* orthorhombic NbPdPt [Imm2, no. 44]: r²SCAN states at the Fermi level 0.58 per eV per atom
* tetragonal YPtAl₅ [P4/mmm, no. 123]: r²SCAN states at the Fermi level 0.30 per eV per atom
* orthorhombic Fe₁₃Zn₃ [Amm2, no. 38]: r²SCAN states at the Fermi level 0.61 per eV per atom
* trigonal NbVCSe₂ [P3m1, no. 156]: r²SCAN+rVV10 states at the Fermi level 0.21 per eV per atom
* YNi4As2 [P42/mnm]: r²SCAN states at the Fermi level 0.73 per eV per atom
* tetragonal ZrNi₆Sn [P4/mmm, no. 123]: r²SCAN states at the Fermi level 0.24 per eV per atom
* Hf₂GeC MAX phase: r²SCAN states at the Fermi level 0.35 per eV per atom
* orthorhombic Y₄Rh₃Ga [Pmm2, no. 25]: r²SCAN states at the Fermi level 0.66 per eV per atom
* Co12Zn2P7 [P-6]: r²SCAN states at the Fermi level 0.36 per eV per atom
* tetragonal Fe₅Zn₄ [I4/mmm, no. 139]: r²SCAN states at the Fermi level 0.55 per eV per atom
* cubic PdAgZn₂ [Fm3̄m, no. 225]: r²SCAN states at the Fermi level 0.29 per eV per atom
* Cs3Au2Br7 [I4/mmm]: r²SCAN+rVV10 states at the Fermi level 0.13 per eV per atom
* orthorhombic LaRuGa [Pnma, no. 62]: r²SCAN states at the Fermi level 0.56 per eV per atom
* tetragonal MnPt₉In₂ [P4/mmm, no. 123]: r²SCAN states at the Fermi level 0.85 per eV per atom
* hexagonal Y₈Co [P6̄2m, no. 189]: r²SCAN states at the Fermi level 0.68 per eV per atom
* monoclinic YScNi [P2₁/m, no. 11]: r²SCAN states at the Fermi level 1.04 per eV per atom
* trigonal Ba₃SnSb₂O₉ [P3̄m1, no. 164]: r²SCAN states at the Fermi level 0.073 per eV per atom
* orthorhombic Ta₃Nb₂W [Imma, no. 74]: r²SCAN states at the Fermi level 1.10 per eV per atom
* monoclinic Ba₃RuO₆ [C2/m, no. 12]: r²SCAN states at the Fermi level 0.48 per eV per atom
* tetragonal TbPt₂Ge₂ [P4/nmm, no. 129]: r²SCAN states at the Fermi level 0.50 per eV per atom
* orthorhombic Y₂ZrIr₂In₃ [Amm2, no. 38]: r²SCAN states at the Fermi level 0.53 per eV per atom
* La2Cu2Au3 [Cmcm]: r²SCAN states at the Fermi level 0.59 per eV per atom
* ScMgPtAu [F-43m]: r²SCAN states at the Fermi level 0.45 per eV per atom
* rhombohedral SrPd₄CuSb₂ [R3̄m, no. 166]: r²SCAN states at the Fermi level 0.54 per eV per atom